Computed values

[r²SCAN ΔSCF] In-Ga-Zn oxide (amorphous, 1:3:2 metal atomic ratio), Zn atom (neighbours O at 1.91, 1.93 and 2.02 Å; H at 1.82 Å; nearest metal Zn at 3.00 Å; 1.82 Å from the defect) at interstitial H (charge -1; as H on metal; nearest metals Zn at 1.8 Å, In at 2.0 Å, Zn at 2.0 Å, Ga at 3.1 Å and Zn at 3.6 Å) (remark: not checked against measurements; a learned potential made the glass; usually not the lowest form at this charge; includes a lasting rearrangement of the glass; without the cell's charged background, about 0.2 eV higher per unit of positive charge): Zn 2p core-level binding energy shift relative to the Zn average in the defect-free film = 0.12 eV
[rev-vdW-DF2] vertically stacked bilayer of ZrSSe over PtSe2 (ZrSSe ordered Se-Zr-S from below) in AbC CbA stacking, stacking listed bottom to top, anions in uppercase, layers strained to a common in-plane lattice constant (remark: not checked against measurements): electrostatic potential difference (vacuum above minus vacuum below) = -144.6 mV